First-principles data

TiNbRu2 (space group P4/mmm) / PET-OMat-S (machine-learned potential) (remark: without LO-TO splitting) / highest phonon wavenumber at q = 0 (without LO–TO splitting): 290 1/cm
CsPbCl2Br (space group P4/mmm), -1% uniaxial strain along [100] / PBE (remark: without LO-TO splitting) / highest phonon wavenumber at q = 0 (without LO–TO splitting): 118 1/cm